First-principles data

* KTaAs2 (I-42d): PET-MAD-S 1.6 (machine-learned potential) (remark: without LO-TO splitting) highest-frequency Γ mode without LO–TO splitting 310 cm⁻¹
* cubic MgLuScIn intermetallic (F$\bar{4}$3m, no. 216): r2SCAN D$_{calc}$ 6.347 g cm⁻³, mean nearest-neighbor separation 3.125 Å, a-axis lattice constant 7.216 Å, mean bond length between the Lu site and its 8 nearest neighbours 3.125 Å
* orthorhombic calcium vanadium oxide (Ca$_2$VO$_3$) (Immm, no. 71), uniaxially strained by -0.8% along [010]: HLE16 largest local magnetic moment (spin contribution) 2.874 μB
* tetragonal ScIrPdIn intermetallic (I$\bar{4}$m2, no. 119): PBEsol electronic density of states near the Fermi level (within about 0.2 eV) 0.363 states/eV per atom, mean magnitude of the group velocity on the Fermi surface 5.912 10⁵ m/s
* Bi4Se4Br3Cl (Cm): r²SCAN+D3(BJ) calculated smallest direct gap 1.610 eV
* orthorhombic ordered SnS$_{0.4}$Se$_{0.6}$ (Immm, no. 71): PET-OMat-S (machine-learned potential) E$_f$ -0.43 eV atom⁻¹
* Sr2Fe3O5 (Cmmm): HSE06 (remark: doubtful) calculated band-gap energy 1.10 eV
* orthorhombic IrPTe (Pmn2$_1$, no. 31): HSE06 calculated smallest direct gap 1.859 eV
* MgCN2 (R-3m): MS2 atomic volume 10.8 Å³ per atom
* hexagonal CLa$_2$Se (P6$_3$/mmc, no. 194): LDA calculated band-gap energy 0.00 eV
* PbTiO3 (P21/m), +3% biaxial strain in the (100) plane, other dimensions held: DD-PBE0+SOC calculated smallest direct gap 4.414 eV
* CuPdAg4 (Pmmm): r2SCAN D$_{calc}$ 10.46 g cm⁻³, mean nearest-neighbor separation 2.779 Å, a-axis lattice constant 2.851 Å, cell parameter along the b axis 3.901 Å, c-axis lattice parameter 8.581 Å, mean bond length between the Cu site and its 12 nearest neighbours 2.799 Å